Simulation summary

When Ba2CoO3I (P4/nmm) is calculated with r2SCAN+U+rVV10, the density is 5.91 g/cm³. We ran r2SCAN+U on Sr2LuUO6 (P2_1/c) and found that its density is 7.56 g/cm³ and its energy above competing phases is -35 meV/atom. We ran r2SCAN on NaSr3TaO6 (R-3c) and found that its density is 5.83 g/cm³, its energy above competing phases is -42 meV/atom and its cohesive energy is 5.91 eV/atom. Experiment gives BaThO3 (perovskite type) a density of 7.68 g/cm³ (X-ray cell volume). We ran LDA on BaThO3 (Pnma) and found that its density is 7.97 g/cm³. We ran r2SCAN on LiLa5S8 (I-4) and found that its density is 4.79 g/cm³, its energy above competing phases is 17 meV/atom and its cohesive energy is 5.60 eV/atom. Experiment gives TlI (phase not stated) a density of 7.1 g/cm³ (one of two forms listed, form not named). When TlI (Fm-3m) is calculated with r2SCAN, the density is 6.27 g/cm³. When VS4 (patronite, C2/c) is measured, the density is 2.82 g/cm³. When VS4 (Cccm) is calculated with r2SCAN, the density is 2.60 g/cm³ and the cohesive energy is 3.94 eV/atom. When Y2Cu5Be12 (Cm) is calculated with PBE, the density is 4.72 g/cm³, the energy above competing phases is 36 meV/atom, the cohesive energy is 3.88 eV/atom and the states at Fermi level is 0.27 per eV per atom. In experiments on CsGeCl3 (hexagonal), the density is 3.15 g/cm³ (298 K). We ran r2SCAN+rVV10 on rhombohedral CsGeCl3 and found that its density is 3.37 g/cm³ and its cohesive energy is 3.35 eV/atom. When CuAuS4 (P21/m) is calculated with r2SCAN+rVV10, the density is 5.62 g/cm³, the energy above competing phases is 88 meV/atom and the cohesive energy is 3.42 eV/atom. When RbTh2Se6 (Immm) is calculated with r2SCAN, the density is 6.28 g/cm³ and the states at Fermi level is 0.083 per eV per atom. When La2TeF4 (R-3m) is calculated with r2SCAN+rVV10, the density is 6.40 g/cm³ and the cohesive energy is 6.02 eV/atom. We ran PBE on ErPdPt2 (P4/mmm) and found that its density is 16.00 g/cm³, its energy above competing phases is -4 meV/atom and its states at Fermi level is 0.75 per eV per atom. We ran r2SCAN on Ti2TaMnOs4 (I4/mmm) and found that its density is 15.39 g/cm³, its energy above competing phases is -1 meV/atom, its cohesive energy is 7.18 eV/atom and its states at Fermi level is 0.23 per eV per atom. Experiment gives LiH4BO4 (Pbca) a density of 1.8 g/cm³ (298 K). We ran r2SCAN on LiH4BO4 (I-4) and found that its density is 1.86 g/cm³, its energy above competing phases is 45 meV/atom and its cohesive energy is 4.44 eV/atom. When ScCo3B2 (P6/mmm) is calculated with r2SCAN, the density is 6.69 g/cm³, the energy above competing phases is 9 meV/atom and the cohesive energy is 5.56 eV/atom.